DFT results

GW (G₀W₀@PBE) run on BeAs2 [C2/c], P-on-As substitution (site 2 of 5), 1/16 substitution finished: computed widest band gap in the vicinity of the Fermi level = 0.936 eV, computed gap between the highest occupied and lowest unoccupied levels = 0.936 eV
r2SCAN+SOC run on Cd3Zn4S4Se3 [R3m] finished: computed widest band gap in the vicinity of the Fermi level = 1.138 eV, computed gap between the highest occupied and lowest unoccupied levels = 1.138 eV
PBEsol+D3(BJ) run on chalcopyrite cadmium tin arsenide, Pb-on-Sn substitution, 1/10 substitution finished: computed gap between the highest occupied and lowest unoccupied levels = 0.000 eV
hybrid DFT (HSE06) run on HgCdSe2 [I-42d], Br-on-Se substitution, 1/16 substitution finished: computed widest band gap in the vicinity of the Fermi level = 0.577 eV, computed gap between the highest occupied and lowest unoccupied levels = 0.000 eV
hybrid DFT (HSE06) run on Sc2SbTe [R3m], (11-20) surface plane, t_film = 8.1 Å (remark: doubtful: it includes the strain energy of another functional's geometry) finished: surface energy σ = 0.8 J/m^2
hybrid DFT (HSE06) run on W5Ge4Si6 [I4mm], Mo-on-W substitution (next to 4 Ge and 6 Si), dopant: Mo, 20% finished: near-Fermi-level density of states (DOS, window half-width ≈ 0.4 eV) = 0.093 states/eV per atom
r2SCAN+SOC run on La2CaP [R-3m], (11-20) surface plane, t_film = 4.0 Å finished: near-Fermi-level density of states (DOS, window half-width ≈ 0.2 eV) = 1.436 states/eV per atom
SOGGA11-X run on CuPN2 [I-42d], Mo substituting for P, 25% Mo (remark: doubtful: differences from other cells or methods may come from unequal k-meshes, smearings or other settings) finished: largest single-site spin moment (m_max) = 0.850 μ_B